Formula	Space group	Case	Theory	Remark	Result
orthorhombic titanium vanadium carbide TiV₂C₂	Immm, orthorhombic	-	r²SCAN	-	formation energy -0.7 eV per atom
tetragonal barium tritelluride (BaTe₃)	P4̄2₁m, tetragonal	temperature: 300, mass of: Te, mass: 79.0	Boltzmann equation in r²SCAN, with Te's mass set to 79	-	mean lattice thermal conductivity at 300 K by the Boltzmann equation in r2SCAN, with one element's mass changed 0.69 W/(m K); lattice thermal conductivity in its best direction at 300 K by the Boltzmann equation in r2SCAN, with one element's mass changed 0.79 W/(m K); lattice thermal conductivity in its worst direction at 300 K by the Boltzmann equation in r2SCAN, with one element's mass changed 0.64 W/(m K); ratio of the best direction's lattice thermal conductivity to the worst's at 300 K by the Boltzmann equation in r2SCAN, with one element's mass changed 1.24; mean lattice thermal conductivity with one isotope of each element at 300 K by the Boltzmann equation in r2SCAN, with one element's mass changed 0.69 W/(m K); mean width of the phonons, as a share of their frequency, at 300 K by the Boltzmann equation in r2SCAN, with one element's mass changed 4.29 %
trigonal lead disulfide (PbS₂)	P3̄m1, trigonal	-	r²SCAN+rVV10	-	lattice thermal conductivity along a at 300 K by the Boltzmann equation in r2SCAN 5.51 W/(m K); lattice thermal conductivity along b at 300 K by the Boltzmann equation in r2SCAN 5.51 W/(m K); lattice thermal conductivity along c at 300 K by the Boltzmann equation in r2SCAN 1.26 W/(m K); free path beyond which half of the heat is carried at 300 K by the Boltzmann equation in r2SCAN 22.8 nm; mean lattice thermal conductivity with one isotope of each element at 300 K by the Boltzmann equation in r2SCAN 4.10 W/(m K); share of the heat-carrying phonons' scattering that is by four-phonon collisions at 300 K by the Boltzmann equation in r2SCAN 7.0 %
hexagonal barium tin oxide BaSn₃O₄	P6̄2c, hexagonal	-	r²SCAN	-	shear modulus 23 GPa; Young's modulus 58 GPa
Ce2OsSi3	Fmmm	-	r²SCAN	-	calculated band gap 0.0 eV
orthorhombic Cu₂MgSiSe₄	Pmn2₁, orthorhombic	-	r²SCAN	-	calculated gap's slope with the logarithm of the volume -4.70 eV; gap's slope with pressure 72.1 meV per GPa; calculated least direct gap's slope with the logarithm of the volume -4.70 eV
orthorhombic hafnium zirconium nitride Hf₂ZrN₄	Cmcm, orthorhombic	-	r²SCAN+rVV10	-	calculated band gap 0.2 eV
monoclinic silver iron vanadium oxide Ag₃FeV₂O₈	C2/c, monoclinic	-	HSE	-	largest atomic moment 4.06 μB; magnetisation 0.00 T; lead of parallel spins over the best other order -2 meV per magnetic atom
orthorhombic lithium titanosilicate (Li₂TiSiO₅)	Pnma, orthorhombic	-	r²SCAN	-	formation energy -2.9 eV per atom
B2 RhGa	Pm-3m	gap: HSE06, wavelength: 193, period: 100, width: 30, height: 150	r²SCAN, with independent particles	-	film's refractive index n at 193 nm 2.65; film's extinction coefficient k at 193 nm 2.00
rhombohedral Ta₆Zn₇ intermetallic	R3̄m, rhombohedral	(112̄6) surface	r²SCAN	-	work function 4.4 eV
1T-platinum disulphide	-	temperature: 300, mass of: S, mass: 86.3	Boltzmann equation in r²SCAN+rVV10, with S's mass set to 86.3	-	mean lattice thermal conductivity at 300 K by the Boltzmann equation in r2SCAN, with one element's mass changed 59.69 W/(m K); lattice thermal conductivity in its best direction at 300 K by the Boltzmann equation in r2SCAN, with one element's mass changed 87.77 W/(m K); lattice thermal conductivity in its worst direction at 300 K by the Boltzmann equation in r2SCAN, with one element's mass changed 3.55 W/(m K); ratio of the best direction's lattice thermal conductivity to the worst's at 300 K by the Boltzmann equation in r2SCAN, with one element's mass changed 24.74; mean lattice thermal conductivity with one isotope of each element at 300 K by the Boltzmann equation in r2SCAN, with one element's mass changed 61.22 W/(m K); mean width of the phonons, as a share of their frequency, at 300 K by the Boltzmann equation in r2SCAN, with one element's mass changed 0.22 %
tetragonal strontium lanthanum telluride SrLa₂Te₄	I4̄2d, tetragonal	-	AMSET without the carriers' screening of phonons (r²SCAN's bands fitted to HSE06's, with spin-orbit coupling)	-	share of polar phonons in the pure crystal's scattering of electrons at 600 K 99 %; ratio of the best axis's peak power factor with electrons at 600 K by AMSET to the worst axis's at that doping 1.5; peak power factor with electrons at 600 K by AMSET along the best axis 15.8 μW/(cm K²); conductivity with 10¹⁹ electrons per cm³ at 600 K by AMSET 21 S/cm; mobility with 10¹⁹ electrons per cm³ at 600 K by AMSET 13 cm²/(V s)
(011̄2) rhombohedral YCr(BO₃)₂ surface	R3̄, rhombohedral	-	r²SCAN	-	surface energy 1.2 J/m²
ZnFeCrO4	Imma	-	r²SCAN+U with the gap of HSE06, with independent particles	-	film's extinction coefficient k at 248 nm 0.44; film's refractive index n at 248 nm 2.48
orthorhombic barium lanthanum copper sulfide BaLaCuS₃	Pnma, orthorhombic	-	HSE	-	lattice thermal conductivity in its best direction at 300 K by the Boltzmann equation in HSE06 2.28 W/(m K)
orthorhombic barium yttrium nickel oxide BaY₂NiO₅	Immm, orthorhombic	-	r²SCAN+U	-	magnetic moment 0.0 μB per atom
IrSb2	P21/c	temperature: 600	HSE	-	lattice thermal conductivity along c at 600 K by the Boltzmann equation in HSE06 11.16 W/(m K)
cubic NaAuBi intermetallic	F4̄3m, cubic	-	r²SCAN	-	magnetic moment 0.0 μB per atom
orthorhombic titanium aluminum nitride Ti₄AlN₂	Cmcm, orthorhombic	-	linear response in r²SCAN	-	electron-phonon coupling λ 0.35
orthorhombic copper platinum oxide CuPtO₂	Pmna, orthorhombic	-	r²SCAN	-	formation energy -0.7 eV per atom
Ba3AlP3	Cmce	temperature: 600, bands: hse06, carriers: holes, doping: 19	perturbation theory (r²SCAN)	-	electronic permittivity, as AMSET was given it 7.7
(103) tetragonal AgCu₂SbTe₄ surface	I4̄2m, tetragonal	-	r²SCAN+rVV10	-	surface energy 0.5 J/m²
orthorhombic Co₅Al₆ intermetallic	Immm, orthorhombic	-	r²SCAN	-	volume 12 Å³ per atom
tetragonal sodium gallium telluride NaGaTe₂	I4/mcm, tetragonal	-	ensemble Monte Carlo (on r²SCAN's valleys corrected by HSE06)	with the atoms held under strain	fall of the electrons' velocity between the field of its maximum and twice that field 28 %; maximum drift velocity of electrons 1.03 10⁷ cm/s; field at which electrons reach 90% of their maximum velocity 30 kV/cm; electron mobility along the field by Monte Carlo 310 cm²/(V s); field at the electrons' peak velocity 40 kV/cm; mean energy of electrons at 20 kV/cm 0.065 eV
trigonal scandium indium oxide Sc₂In₄O₉	P3̄c1, trigonal	-	r²SCANh	-	electronic permittivity 4.10; lowest optical vibration at Γ 78 cm⁻¹; highest vibration at Γ, with the longitudinal shift 665 cm⁻¹
hexagonal barium monoferrite (BaFe₂O₄)	P6₃, hexagonal	-	r²SCAN	-	magnetic moment 0.0 μB per atom
orthorhombic silver magnesium indium sulfide AgMg₂InS₄	Pmn2₁, orthorhombic	-	r²SCAN	-	density 3.51 g/cm³; energy above competing phases 14 meV/atom; cohesive energy 3.68 eV/atom
monoclinic magnesium cadmium sulfide Mg₂CdS₃	Cc, monoclinic	-	Boltzmann equation in r²SCAN+rVV10	-	ratio of the lattice thermal conductivity in r2SCAN with dispersion forces at 300 K in the best direction to that in the worst 1.24; lattice thermal conductivity in r2SCAN with dispersion forces at 300 K in the worst direction 6.67 W/(m K); mean width of the phonons, as a share of their frequency, in r2SCAN with dispersion forces at 300 K 1.2 %; mean lattice thermal conductivity at 300 K by the Boltzmann equation in r2SCAN 7.46 W/(m K)
cubic Co₇Ir intermetallic	Fm3̄m, cubic	(111) surface	r²SCAN	-	surface energy 2.3 J/m²
orthorhombic Mg₃Te₂Se	Cmc2₁, orthorhombic	temperature: 300	Boltzmann equation in r²SCAN+rVV10	-	mean lattice thermal conductivity at 300 K by the Boltzmann equation in r2SCAN 7.68 W/(m K); lattice thermal conductivity in its worst direction at 300 K by the Boltzmann equation in r2SCAN 6.97 W/(m K); ratio of the best direction's lattice thermal conductivity to the worst's at 300 K by the Boltzmann equation in r2SCAN 1.26; mean width of the phonons, as a share of their frequency, at 300 K by the Boltzmann equation in r2SCAN 0.83 %; share of the lattice thermal conductivity that is tunnelling between modes at 300 K by the Boltzmann equation in r2SCAN 1.06 %
tetragonal magnesium cadmium zinc telluride MgCdZn₂Te₄	I4̄2m, tetragonal	-	r²SCAN+rVV10	-	volume 31 Å³ per atom